Calculated properties

Crystal  Space group  System  Functional  Remark  Result
Sb2SeTe2  No. 2  two-dimensional structure, 2 ML  MGGAC  -  ionization potential 5.1 eV
YAgPd6O8  No. 200  F_O center, 1/16 substitution  MS0  doubtful: it includes the strain energy of another functional's geometry  substitution energy 0.4 eV
Ru2Ni3Cu2  R-3m  -  MACE-MPA-0 (machine-learned potential)  -  elastic constant C44 83.65 GPa; Poisson's ratio (Hill average) 0.300; longitudinal speed of sound in a polycrystal 5.884 km/s; transverse speed of sound in a polycrystal 3.147 km/s; elastic Debye temperature 452.9 K
Ca2Cu3InGa4  P-4m2  neutral In-on-Ca antisite, 30-atom cell, from the pure elements  vdW-DF2  doubtful: it includes the strain energy of another functional's geometry  formation energy 2.3 eV
α-Mg2C3(001) surface  -  thickness t = 7.4 Å  r²SCAN  -  electron affinity 2.4 eV
Au3Zn13  No. 38  neutral V_Zn center (site 3 of 7), 32-atom simulation cell, Au-rich chemical potentials  HSE06  doubtful: it includes the strain energy of another functional's geometry  formation energy 0.0 eV
Ag2ZnI4  Pmn21  Ga substituting for Zn, 1 in 4  HSE12  -  theoretical widest gap near the Fermi level 1.483 eV; theoretical gap between filled and empty levels 1.016 eV; net spin moment of the cell 1 μB; largest spin moment on one atom 0.283 μB
W3MoSe6Te2  No. 44  neutral Mo_W center (next to 6 Se), pure-element reservoirs, 24-atom supercell  PBEsol  doubtful: it includes the strain energy of another functional's geometry  formation energy -0.4 eV
Sc6Si2C(111) surface  No. 225  thickness t = 5.0 Å  HSE12s  -  theoretical band gap 0.0 eV
MoPt3Pd3  -  (0001) surface slab, ~9 Å thick, indexed on the ordered crystal's axes  BEEF-vdW  -  work function 5.4 eV
NbS  No. 156  -  GAM  -  density of states within about 0.4 eV of the Fermi level 0.654 states/eV per atom
A15 Mo3Al  No. 223  In_Al center, 25% In-doped  r2SCAN+rVV10  -  density of states within about 0.4 eV of the Fermi level 0.442 states/eV per atom
V3S4  C2/m  -  r²SCAN  -  density of states within about 0.4 eV of the Fermi level 0.382 states/eV per atom; spin polarisation near the Fermi level 31.77 %; largest spin moment on one atom 1.944 μB
Cr(001) surface  No. 223  thickness t = 10.7 Å  PBEsol  -  density of states within about 0.2 eV of the Fermi level 1.135 states/eV per atom
Ti8Al4CN3  P-3m1  -  SCAN  -  density of states within about 0.4 eV of the Fermi level 0.414 states/eV per atom
Pt2Sn3  P63/mmc  Rh substituting for Pt, 8.33% Rh  MS-PBEl  doubtful  density of states within about 0.4 eV of the Fermi level 0.296 states/eV per atom